Simulation summary

## Ru [P6$_{3}$/mmc, No. 194], Cu-Cl complex (substitutional Cu and off-center substitutional Cl on two Ru sites), 96-site supercell, 2.73 Å apart, on lattice sites 2.65 Å apart, sharing 2 host neighbours, Cl beside 4 Ru
RPBE on rescaled r2SCAN geometries results
remark: the same calculation in r2SCAN missed its lab check on indium's pairs in Cu and Ag; may include binding to the vacancy beside Cl
binding energy (positive for attraction): 0.360 eV

## Mo [Im$\bar{3}$m, No. 229], substitutional-interstitial Cl-O pair (Cl on the Mo site), 108-site supercell, 2.71 Å apart, sharing no host neighbours, O beside 5 Mo
r2SCAN results
remark: not checked against measurements; the interaction reaches far, so further shells and periodic images may matter
binding energy (positive for attraction): 1.435 eV

## Ir [Fm-3m], Cu-O pair (Cu on Ir's site and O off-centre on a vacant Ir site), 108-site supercell, 2.89 Å apart, on lattice sites 2.72 Å apart, sharing 1 host neighbour, O beside 3 Ir
r2SCAN results
remark: this method missed its lab check on indium's pairs in Cu and Ag; may include binding to the vacancy beside O
binding energy (positive for attraction): 0.101 eV